{"formula": "zinc blende ZnS", "case": "hafnium-on-zinc substitution (Hf_{Zn})", "xc": "DD-RSH-CAM", "remark": "spin-orbit coupling matters here, and is left out; less sure for a partly filled d or f shell", "(+2/+1) charge transition level above the VBM [eV]": 2.56, "(+2/+1) charge transition level below the CBM [eV]": 1.53, "(+1/0) charge transition level above the VBM [eV]": 3.55, "(+1/0) charge transition level below the CBM [eV]": 0.54}
{"formula": "Zn7MgSe8", "sg": "No. 216", "case": "gallium-on-magnesium substitution (Ga_{Mg}), ordered alloy", "xc": "HSE06 + a hydrogenic model with r²SCAN's band mass", "remark": "the host's gap may be too narrow; this method missed its lab check", "(+1/0) charge transition level above the VBM [eV]": 2.47, "(+1/0) charge transition level below the CBM [eV]": 0.02}
{"formula": "4H-silicon carbide", "sg": "No. 186", "case": "niobium-on-silicon substitution (Nb_{Si}), most stable configuration of each charge state", "xc": "r2SCAN", "remark": "not checked against measurements", "(+1/0) charge transition level above the VBM [eV]": 1.76, "pressure coefficient of the (+1/0) charge transition level with respect to the valence band edge [meV/GPa]": 8, "pressure coefficient of the (+1/0) transition level relative to the conduction band, as depth below the CBM [meV/GPa]": -6}
{"formula": "1T-HfS2", "sg": "P-3m1", "case": "B on S's site", "xc": "r²SCAN+rVV10 with HSE06 band edges", "remark": "not converged with the cell's size; an unsure finite-size correction", "(+5/+3) charge transition level above the VBM [eV]": 0.83, "(+5/+3) charge transition level below the CBM [eV]": 1.03}
{"formula": "baddeleyite (zirconia)", "case": "lanthanum-on-zirconium substitution (La_{Zr}), μ_tot(q = 0) = 1 μB, μ_tot(q = -1) = 0 μB", "xc": "HISS", "remark": "the same atoms are lower as another defect; this method missed its lab check", "(0/−1) charge transition level above the VBM [eV]": 1.19, "(0/−1) charge transition level below the CBM [eV]": 4.94}
{"formula": "β-gallium oxide", "case": "vacancy–hafnium defect pair (V_{O}–Hf_{Ga}), CN(Ga site) = 6 O at 2.00 Å on average, CN(O site) = 3 Ga at 1.87 Å on average, total moment 1 μ_B in the +2 charge state and 0 μ_B in the +1 charge state, using the metastable structure of the +2 charge state", "xc": "HSE06", "remark": "one charge is never the lowest (negative U); the pair isn't bound at some charges", "(+2/+1) charge transition level above the VBM [eV]": 1.51, "(+2/+1) charge transition level below the CBM [eV]": 2.70}
{"formula": "GaAl3P4", "sg": "P-43m", "case": "Ni on Ga's site, an ordered alloy", "xc": "HSE06", "remark": "less sure for a partly filled d or f shell; a charge may not be stable; this method missed its lab check", "(−1/−2) charge transition level above the VBM [eV]": 2.01, "(−1/−2) charge transition level below the CBM [eV]": 0.30}
{"formula": "rock salt lead sulfide", "case": "palladium-on-lead substitution (Pd_{Pb})", "xc": "G₀W₀@r²SCAN + r²SCAN+rVV10 relaxation energies", "remark": "spin-orbit coupling matters here, and is left out; less sure for a partly filled d or f shell; not converged with the cell's size; not checked against measurements", "(0/−2) charge transition level above the VBM [eV]": 0.39}
{"formula": "Ga on In's site beside a vacancy of Se in free-standing monolayer InSe", "xc": "dielectric-dependent range-separated hybrid r²SCAN", "remark": "such values missed their lab check", "(0/−1) charge transition level above the VBM [eV]": 2.59, "(0/−1) charge transition level below the CBM [eV]": 0.59, "(0/-1) charge transition level relative to the vacuum level [eV]": -4.36, "(−1/−2) charge transition level above the VBM [eV]": 3.24, "(−1/−2) charge transition level below the CBM [eV]": -0.06, "(-1/-2) charge transition level relative to the vacuum level [eV]": -3.71}
{"formula": "luzonite Ga3AlAs4", "sg": "P-43m", "case": "Hf on Al's site, an ordered alloy", "xc": "G₀W₀@r²SCAN + r²SCAN relaxation energies", "remark": "spin-orbit coupling matters here, and is left out; less sure for a partly filled d or f shell; not converged with the cell's size; not checked against measurements", "(+1/0) charge transition level above the VBM [eV]": 1.58}
{"formula": "one extra Ag atom in amorphous SiC:H containing 42% H", "case": "mean of per-cell minimum-energy sites", "xc": "r²SCAN+rVV10 on r²SCAN geometries", "remark": "not checked against measurements; the glass is a bond-switching model", "(+1/0) charge transition level above the VBM [eV]": 1.22, "(0/−1) charge transition level above the VBM [eV]": 1.33}
{"formula": "zinc blende gallium phosphide", "sg": "No. 216", "case": "fluorine-on-phosphorus substitution (F_{P})", "xc": "r²SCAN with HSE06 band edges", "(0/−2) charge transition level above the VBM [eV]": 1.92, "(0/−2) charge transition level below the CBM [eV]": 0.34}